Computed values

| formula | symmetry | system | method | result |
|---|---|---|---|---|
| V2MoGe2 | P4/mbm | +1% biaxial strain in the (110) plane | r²SCAN | strain normal to the (110) plane -0.750 % |
| Ba3SrFe2O9 | P-3m1 | - | r²SCAN | volume 13.9 Å³ per atom |